DFT results

| Crystal | Symmetry | System | lab value | Method | Remark | Result |
|---|---|---|---|---|---|---|
| ScRuIn | - | thin (10-10)-oriented layer, about 11 Å thick (on the ordered crystal's own axes), with Ge for the outermost In | - | HSE03 | - | calculated band gap 0.00 eV |
| ScVCr2O6 | R3 | neutral Sc vacancy (Vac(Sc)), 40-atom cell | - | DFT (PBEsol) | - | D(E) averaged from about 0.4 eV below to about 0.4 eV above EF 0.329 states/eV per atom; electron spin polarization in an energy window around EF -62.02 %; total spin magnetic moment of the cell 19 Bohr magnetons; largest local spin magnetic moment μ_spin 2.413 Bohr magnetons |
| (11-20) CdZn4S2Te3 surface | R3m | 6.2 Å film | - | DFT (PBEsol) | - | VBM depth below vacuum 5.47 eV |
| TaAuAg | - | thin (110)-oriented layer, about 8 Å thick | - | HSE06 hybrid DFT | - | D(E) averaged from about 0.2 eV below to about 0.2 eV above EF 0.527 states/eV per atom |
| MgTaGe | - | thin (001)-oriented layer, about 14 Å thick (on the ordered crystal's own axes), with Cd for the outermost Mg | - | DFT (PBEsol) | - | average nearest-neighbor distance 2.759 Å; vertical distance between the top and bottom atoms 11.53 Å; substituent–host nearest-neighbor distance in the film 2.817 Å |
| Ba4Ca2FeRuSe12 | C2/m | - | - | PET-OMat-S (machine-learned potential) | - | Debye temperature (elastic) 187.8 K |
| Sr2Rh3PtGa4 | P-4m2 | neutral Rh vacancy (VRh) (5-fold site), 30-atom cell, from the pure elements | - | DFT (PBEsol) | - | E_form 1.43 eV |
| Mg5Y6Bi | Immm | neutral Y vacancy (VY) (next to 1 Bi, 7 Mg and 6 Y), 24-atom cell, from the pure elements | - | optB88-vdW | doubtful: it includes the strain energy of another functional's geometry | E_form 1.08 eV |
| AgCu4Al3 | P3m1 | (11-20) surface, 4.1 Å film | - | HSE06 hybrid DFT | - | D(E) averaged from about 0.2 eV below to about 0.2 eV above EF 0.341 states/eV per atom |
| TlSeO2F | P21/m | - | - | HSE06+BSE | - | binding energy Eb of the lowest-energy direct exciton 1.501 eV; lowest bright exciton energy 3.069 eV; refractive index n at 589 nm with electron-hole interaction 1.996 |
| Ti2Sn | - | thin (10-10)-oriented layer, about 8 Å thick, with Ga for the outermost Sn | - | PBEsol+SOC | - | electron work function 3.95 eV |
| Li2CuRhO4 | P2/m | Au replacing Cu (AuCu), 1 in 4 | - | r2SCAN-L | doubtful: it includes the strain energy of another functional's geometry | energy of substitution 1.70 eV |
| (1 0 1) Sc4ZrRh5 surface | P4/mmm | 12.4 Å film | - | HSE03 | - | electron work function 3.42 eV |
| CaLa2Se4 | I-42d | I substituting for Se, 1 in 16 | - | r2SCAN meta-GGA | - | a 9.057 Å; lattice constant c 9.228 Å; mean dopant–neighbour distance over the 9 closest atoms 3.386 Å; ΔV/V (per-atom volumes) 1.772 % |
| YMn2PN | Cmcm | Lu replacing Y (LuY), 1 in 6 | - | r2SCAN meta-GGA | doubtful: it relaxed to a cell whose proportions differ from the given one's by over 8% | D(E) averaged from about 0.4 eV below to about 0.4 eV above EF 0.446 states/eV per atom; electron spin polarization in an energy window around EF 9.76 %; total spin magnetic moment of the cell 30.81 Bohr magnetons; largest local spin magnetic moment μ_spin 2.440 Bohr magnetons |
| Ta2RuCoSi2 | R-3m | neutral Ru self-interstitial (Ru(i)), 24-atom cell, from the pure elements | - | r2SCAN+SOC | doubtful: it includes the strain energy of another functional's geometry | E_form -2.10 eV |
| Ba2SrTeO6 | R-3 | Ag substituting for Sr, 1 in 4 | - | r2SCAN meta-GGA | - | a 6.082 Å; lattice constant c 14.66 Å; mean dopant–neighbour distance over the 6 closest atoms 2.352 Å; ΔV/V (per-atom volumes) -1.589 % |
| HfZrSbAs | P-6m2 | - | - | PET-OMat-S (machine-learned potential) | - | ΔHf -0.87 eV/atom |
| BaFeO6I | P312 | - | - | r2SCAN meta-GGA | not the ground state | largest local spin magnetic moment μ_spin 4.054 Bohr magnetons |
| BaRh2Ge2 | I4/mmm | - | - | r2SCAN meta-GGA | - | D(E) averaged from about 0.4 eV below to about 0.4 eV above EF 0.302 states/eV per atom |
| Ti4Pd4Au3 | I4/mmm | - | - | GAM | - | D(E) averaged from about 0.4 eV below to about 0.4 eV above EF 0.876 states/eV per atom |
| InGaSe3 | Cmc21 | - | - | rVV10 | - | calculated min. direct gap 0.598 eV |
| Rb3VCO8 | Cm | neutral O vacancy (site 5 of 6), 26-atom cell | - | HSE06 hybrid DFT | - | calculated widest band gap in the vicinity of the Fermi level 4.248 eV; calculated E_gap (HOMO-LUMO) 4.248 eV |
| Cs3RbPd2H8 | P-4 | - | - | SCAN | - | electron band mass 1.09 mₑ |
| Ti4MnAu3 | P4/mmm | Zr replacing Ti (ZrTi) (13-fold site), 12.5% Zr | - | PBEsol+DMFT | - | largest local d moment surviving at long times in the paramagnet 0.561 Bohr magnetons; highest instantaneous on-site magnetic moment of the d electrons 1.823 Bohr magnetons |
| La8Ge5Sb | I-4 | - | - | r2SCAN meta-GGA | - | a 9.472 Å; lattice constant c 9.412 Å |
| FeCo3 | R-3m | neutral Co vacancy (VCo) (next to 9 Co and 3 Fe), 36-atom cell, Fe-rich | - | r2SCAN meta-GGA | - | E_form 1.87 eV |
| Ge2Sb4Se3Te5 | R3m | - | - | rVV10 | - | C33 43.02 GPa; C44 24.55 GPa; VRH Poisson's ratio 0.264 |
| Y2Sc3GaN6 | C2/m | (100) surface, 20.6 Å film | - | DFT (PBEsol) | - | calculated min. direct gap 0.223 eV |
| (1 1 0) Mg3Sc4Hf surface | P4/mmm | 6.8 Å film | - | DFT (PBEsol) | - | E_surf 1.23 J m-2 |
| (1 0 0) Nb3B4 surface | Immm | 6.3 Å film | Nb3B4 (Immm): work function 3.89 eV (298 K) | r2SCAN meta-GGA | - | electron work function 4.11 eV |
| (1 1 0) Ti4AlSb surface | C2/m | 13.6 Å film | - | HSE06 hybrid DFT | - | electron work function 2.97 eV |